First-principles data

We ran r2SCAN on amorphous 95SiO₂–5MgO (mol%) (remark: a learned potential made the glass) and found that its low-frequency dielectric constant is 4.02.

When amorphous Si57Mg29Al14 oxide is calculated with a learned potential, the density (d) is 2.505 g/cc, the total atom concentration is 75.03 atoms/nm³ and the mean coordination of the cations is 4.234.

We ran r2SCAN+rVV10 on amorphous Ti48Ta39Nb13 oxide (remark: a learned potential made the glass) and found that its mass per unit volume is 5.741 g/cc, its E-modulus is 106 GPa, its average cation coordination is 5.70, its bond length averaged over all bonds is 1.958 Å and its per-atom formation energy is -3.11 eV/atom.

When amorphous Sb19Ge18Se45Te18 is calculated with r2SCAN with HSE06's shift (remark: a learned potential made the glass), the index of refraction at 1550 nm is 3.153.

When amorphous 37La₂O₃–63HfO₂ (mol%) is calculated with r2SCAN (remark: a learned potential made the glass), the low-frequency dielectric constant is 21.5.

When amorphous Si35Se65 is calculated with r2SCAN with HSE06's shift (remark: a learned potential made the glass), the index of refraction at 1550 nm is 2.145.

When amorphous 39.9In₂O₃–49ZnO–11.2SnO₂ (mol%) is calculated with r2SCAN with HSE06's shift (remark: a learned potential made the glass), the index of refraction at 633 nm is 2.151.

We ran HSE06 on amorphous 47.6Al₂O₃–21.9La₂O₃–21Ta₂O₅–9.5SiO₂ (mol%) (remark: a learned potential made the glass) and found that its calculated band gap including tail states is 5.15 eV.

We ran r2SCAN with HSE06's shift on amorphous Si79Ca21 oxynitride with 36% N (remark: a learned potential made the glass) and found that its calculated Tauc optical gap is 5.35 eV and its index of refraction at 633 nm is 1.727.

When amorphous Co65Hf19B16 is calculated with r2SCAN (remark: a learned potential made the glass), the mass per unit volume is 10.40 g/cc, the mean coordination number is 11.8, the bond length averaged over all bonds is 2.535 Å and the per-atom formation energy is -0.125 eV/atom.

When amorphous Ge23Ga17Se60 is calculated with r2SCAN+rVV10 (remark: a learned potential made the glass), the mass per unit volume is 4.608 g/cc, the E-modulus is 28.6 GPa, the mean coordination number is 2.95, the bond length averaged over all bonds is 2.426 Å and the per-atom formation energy is -0.362 eV/atom.

When amorphous 61SiO₂–39CaO (mol%) is calculated with r2SCAN (remark: a learned potential made the glass), the low-frequency dielectric constant is 8.16.

We ran r2SCAN on amorphous 83.7ZrO₂–16.3Al₂O₃ (mol%) (remark: a learned potential made the glass) and found that its low-frequency dielectric constant is 20.2.

When amorphous 68ZrO₂–17HfO₂–15SiO₂ (mol%) is calculated with r2SCAN+rVV10 (remark: a learned potential made the glass), the mass per unit volume is 5.590 g/cc, the E-modulus is 126 GPa, the average cation coordination is 6.02, the bond length averaged over all bonds is 2.078 Å and the per-atom formation energy is -3.55 eV/atom.

When amorphous 63SnO₂–21.9Al₂O₃–15.1In₂O₃ (mol%) is calculated with r2SCAN (remark: a learned potential made the glass), the low-frequency dielectric constant is 13.5.

We ran r2SCAN with HSE06's shift on amorphous Ge32Sb10Te58 (remark: a learned potential made the glass; this method failed a lab check: Tauc gap, between like materials) and found that its calculated Tauc optical gap is 0.488 eV.

When amorphous Si₃₄Ga₂₀Te₃₀Se₁₆ is calculated with r2SCAN with HSE06's shift (remark: a learned potential made the glass; this method failed a lab check: Tauc gap, between like materials), the calculated Tauc optical gap is 1.29 eV.

We ran r2SCAN+rVV10 on amorphous Ge₂₆Ga₁₁Te₆₃ (remark: a learned potential made the glass) and found that its mass per unit volume is 5.402 g/cc, its E-modulus is 24.5 GPa, its mean coordination number is 2.87, its bond length averaged over all bonds is 2.677 Å and its per-atom formation energy is -0.0420 eV/atom.

We ran r2SCAN+rVV10 on amorphous 44.6HfO₂–41.1ZrO₂–14.3La₂O₃ (mol%) (remark: a learned potential made the glass) and found that its mass per unit volume is 7.232 g/cc, its E-modulus is 127 GPa, its average cation coordination is 6.60, its bond length averaged over all bonds is 2.221 Å and its per-atom formation energy is -3.73 eV/atom.

We ran r2SCAN+rVV10 on amorphous Ge16Te72Se12 (remark: a learned potential made the glass) and found that its mass per unit volume is 5.306 g/cc, its E-modulus is 17.9 GPa, its mean coordination number is 2.43, its bond length averaged over all bonds is 2.676 Å and its per-atom formation energy is 0.0494 eV/atom.

When amorphous Hf92Ti8 oxide is calculated with r2SCAN+rVV10 (remark: a learned potential made the glass), the mass per unit volume is 9.044 g/cc, the E-modulus is 140 GPa, the average cation coordination is 6.34, the bond length averaged over all bonds is 2.091 Å and the per-atom formation energy is -3.68 eV/atom.

We ran r2SCAN+rVV10 on amorphous Si31Te69 (remark: a learned potential made the glass) and found that its mass per unit volume is 4.454 g/cc, its E-modulus is 16.8 GPa, its mean coordination number is 2.67, its bond length averaged over all bonds is 2.559 Å and its per-atom formation energy is 0.0236 eV/atom.

When amorphous 22.1In₂O₃–41.4SnO₂–15.9Ga₂O₃–20.7ZnO (mol%) is calculated with r2SCAN+rVV10 (remark: a learned potential made the glass), the mass per unit volume is 6.364 g/cc, the E-modulus is 113 GPa, the average cation coordination is 5.30, the bond length averaged over all bonds is 2.054 Å and the per-atom formation energy is -1.79 eV/atom.

When amorphous 40.8La₂O₃–59.2SrO (mol%) is calculated with r2SCAN with HSE06's shift (remark: a learned potential made the glass), the calculated Tauc optical gap is 4.37 eV and the index of refraction at 633 nm is 1.981.

When amorphous Si₀.₇₂Ca₀.₁₇Y₀.₁₁O₀.₅₆₂N₀.₈₀₉ is calculated with r2SCAN+rVV10 (remark: a learned potential made the glass), the mass per unit volume is 3.183 g/cc, the E-modulus is 140 GPa, the average cation coordination is 4.73, the bond length averaged over all bonds is 2.011 Å and the per-atom formation energy is -2.01 eV/atom.

When amorphous Si₀.₆₃B₀.₃₇O₀.₇₆₁N₀.₇₀₃ is calculated with r2SCAN with HSE06's shift (remark: a learned potential made the glass), the calculated Tauc optical gap is 5.14 eV and the index of refraction at 633 nm is 1.716.

When amorphous Si51B36Y13 oxide is calculated with r2SCAN with HSE06's shift (remark: a learned potential made the glass), the calculated Tauc optical gap is 6.80 eV and the index of refraction at 633 nm is 1.521.

When amorphous Si₆₀H₂₇N₁₃ (mass density 1.966 g cm⁻³) is calculated with r2SCAN (remark: a learned potential made the glass), the low-frequency dielectric constant is 10.6.

When amorphous 29.9In₂O₃–28.6GeO₂–24.7SnO₂–16.9ZnO (mol%) is calculated with r2SCAN (remark: a learned potential made the glass), the low-frequency dielectric constant is 14.7.

When amorphous Ti51Al49 oxide is calculated with r2SCAN (remark: a learned potential made the glass), the low-frequency dielectric constant is 17.5.

We ran r2SCAN on amorphous La50Zr40Hf10 oxide (remark: a learned potential made the glass) and found that its low-frequency dielectric constant is 23.7.

When amorphous 65.8SnO₂–26.8Al₂O₃–7.4In₂O₃ (mol%) is calculated with r2SCAN with HSE06's shift (remark: a learned potential made the glass), the calculated Tauc optical gap is 2.93 eV and the index of refraction at 633 nm is 1.947.